DFT results

Formula  Space group  Case  Functional  Remark  Static dielectric constant ε_0  measured
CCdN2  R-3m  -  r2SCAN  -  11.1  -
AuO2Y  R-3m  -  PBEsol  -  12.1  -
Al2K2Po3Te  Fmm2  -  PBEsol  -  11.3  -
GaKSe2  I-42d  -  r2SCAN  -  10.1  -
AsAu2InS4  P1  pressurized to 6 GPa  r2SCAN  doubtful  16.7  -
MgTe2Zn  Pmn2_1  -  PBEsol  -  9.6  -
F4MgSr  I4_1/a  -  r2SCAN  -  10.3  -
cubic BN  -  +2% axial strain along [001] at fixed cross-section  r2SCAN  -  7.1  unstrained BN (cubic, F-43m): static permittivity 7.1 (300 K, IR reflectivity)